We ran DFT-PBEsol on rutile RuO2 and found that its density of states within about 0.2 eV of the Fermi level is 0.561 states/eV per atom.
We ran DFT (LDA) on Ti2Si3C3Sn2 (space group P3m1, #156) and found that its density of states within about 0.2 eV of the Fermi level is 0.629 states/eV per atom, its spin polarisation near the Fermi level is 7.67 % and its largest spin moment on one atom is 0.245 μB.
We ran DFT-r2SCAN on Pd3PtSi4 (space group Pm, #6) and found that its density of states within about 0.2 eV of the Fermi level is 0.267 states/eV per atom.
We ran DFT-PBE on Ti4Ge3C (space group P-43m) and found that its density of states within about 0.2 eV of the Fermi level is 0.784 states/eV per atom.
When Si5C3Ge2 (space group I-4m2) is calculated with SCAN, the density of states within about 0.2 eV of the Fermi level is 0.189 states/eV per atom.
We ran DFT-PBEsol on GaInBAs3 (space group P3m1, #156) and found that its density of states within about 0.2 eV of the Fermi level is 0.072 states/eV per atom.
We ran DFT-PBE on NbTa2Si6 (space group C222, #21) (-1% biaxial strain in the (001) plane) (remark: doubtful: the average over energy may be far from the value at the Fermi level itself, and can even change the other way) and found that its density of states within about 0.2 eV of the Fermi level is 0.386 states/eV per atom.
When Ni3Co3Fe2 (space group P4mm, #99) is calculated with DFT-PBE, the density of states within about 0.2 eV of the Fermi level is 0.763 states/eV per atom, the spin polarisation near the Fermi level is -57.14 % and the largest spin moment on one atom is 2.678 μB.
We ran DFT-r2SCAN on Pb4C3Ge (space group Amm2, #38) and found that its density of states within about 0.2 eV of the Fermi level is 0.168 states/eV per atom.
We ran optB88-vdW on CuNiIr (space group Fmm2, #42) and found that its density of states within about 0.2 eV of the Fermi level is 1.351 states/eV per atom, its mean Fermi velocity is 2.728 10⁵ m/s, its spin polarisation near the Fermi level is -18.55 % and its largest spin moment on one atom is 0.434 μB.
We ran DFT-PBEsol on NbGe2 (space group I4/mmm, #139) (at 9 GPa) and found that its density of states within about 0.2 eV of the Fermi level is 0.287 states/eV per atom and its mean Fermi velocity is 7.288 10⁵ m/s.
We ran DFT-PBE on CuGaS2 (space group P3m1) and found that its density of states within about 0.2 eV of the Fermi level is 0.148 states/eV per atom and its mean Fermi velocity is 2.415 10⁵ m/s.
When GeZnO2 (space group P-4m2, #115) (on the lattice of CdZnO2) is calculated with DFT-PBE (remark: doubtful), the density of states within about 0.2 eV of the Fermi level is 0.021 states/eV per atom.
When Al7Ag (space group Pmmm, #47) is calculated with DFT-PBEsol, the density of states within about 0.2 eV of the Fermi level is 0.408 states/eV per atom.
When AlPtNb6 (space group Pm-3, #200) is calculated with DFT-PBE (remark: doubtful), the density of states within about 0.2 eV of the Fermi level is 1.432 states/eV per atom.
We ran RPBE on WVO5 (space group I4mm, #107) (on the lattice of ZrWO5) and found that its density of states within about 0.2 eV of the Fermi level is 0.436 states/eV per atom.